DFT results

Compound & Space group & System & Functional & Result \\
\hline
N$_{32}$Ta$_{8}$Y$_{24}$Zn & Fmmm & no spin & DFT-r2SCAN & enthalpy of formation -1.63 eV/atom \\
Au5Cd8 & I-43m & - & DFT-r2SCAN & density 12.51 g/cc; energy relative to the most stable decomposition products 48 meV/atom; cohesive energy per atom 2.14 eV/atom; density of states at the Fermi level 0.14 per eV per atom \\
B$_{2}$Ca$_{3}$Pd$_{7}$ & R$\bar{3}$m & - & DFT-r2SCAN & mean atomic volume 16.6 Å³ per atom \\
BaF$_{48}$Mn$_{23}$ & P1 & - & r2SCAN+U & mean atomic volume 13.2 Å³ per atom \\
CaAl(HPO4)(PO4)·2H2O & P21 & - & DFT-HSE06 & computed E$_{g}$ 7.12 eV \\
Ca2Ni3O8 & C2/m & - & the filling of voids (a learned potential's choice of filling) & lithium uptake in atoms per formula unit 1 \\
(103) Ag$_{2}$Sn$_{2}$Sr surface & I4/mmm & - & r2SCAN+rVV10 & E$_{vac}$ − E$_{F}$ 3.91 eV \\
Al$_{5}$Sb$_{3}$Te$_{3}$ & P222$_{1}$ & - & r2SCAN+rVV10 & net magnetization 0.00 μB/atom \\